First-principles data

compound  case  functional  remark  result
elementary step Ti(NH3)Br4* → TiBr4* + NH3* on TiN(100) with mixed N/Ti termination  -  r²SCAN+rVV10//rev-vdW-DF2  this method puts whole depositions too far uphill  ΔE_rxn (species adsorbed separately) 0.15 eV
dissociation of adsorbed SiBr2Cl into adsorbed SiBr2 and adsorbed Cl on the Si-terminated (021) surface of C49-TiSi2 (indexed with a < c < b)  -  optB88-vdW//rev-vdW-DF2  not checked against measurements  ΔE_rxn (species adsorbed separately) -0.55 eV
amorphous SiO2 surface bearing 4.1 OH groups per nm²  reaction [C4H12NSi]* + Ru(chd)(CO)3 → [C4H12NSi]Ru(chd)(CO)2* + CO (Ru(chd)(CO)3 = tricarbonyl(1,3-cyclohexadiene)ruthenium) at a full inhibitor layer of bis(dimethylamino)dimethylsilane (bound by SiMe2(NMe2)2 + H* → SiC4H12N* + C2H7N; 2.1 per nm²), simulation cell cross-section 1.45 nm²  rev-vdW-DF2//r²SCAN+rVV10  not checked against measurements; one patch of a glass that a learned potential made; the slab has a lower form  final-state energy with products adsorbed, relative to reactants at infinite separation 0.77 eV
amorphous TiO2 with 4.1 OH per nm²  reaction MoO2(acac)2 → MoO2(acac)* + acac* (MoO2(acac)2 = bis(acetylacetonato)dioxomolybdenum), 1.46 nm² cell  optB88-vdW//r²SCAN+rVV10  not checked against measurements; one patch of a glass that a learned potential made  final-state energy with products adsorbed, relative to reactants at infinite separation -2.16 eV
dissociation of BH2N(C(CH3)(NCH3))(CH3)* into BHN(C(CH3)(NCH3))(CH3)* and H* on Cu(111)  -  RPBE//rev-vdW-DF2  not checked against measurements  ΔE_rxn (species adsorbed separately) 0.22 eV
dissociation of adsorbed HCN into adsorbed CN and H on Ni(111)  -  r²SCAN+rVV10//rev-vdW-DF2  not checked against measurements  ΔE_rxn (species adsorbed separately) -0.06 eV
surface dissociation step CCNH* + * → CCN* + H* on Ni/Si-terminated NiSi(111)  -  optB88-vdW//rev-vdW-DF2  not checked against measurements  ΔE_rxn (species adsorbed separately) -0.19 eV
reaction of adsorbed Ti(CH3)2 with adsorbed H to form adsorbed Ti(CH3) and adsorbed CH4 on the Al-terminated (110) facet of Al3Ti  -  r²SCAN+rVV10//rev-vdW-DF2  this method puts whole depositions too far uphill  ΔE_rxn (species adsorbed separately) 0.10 eV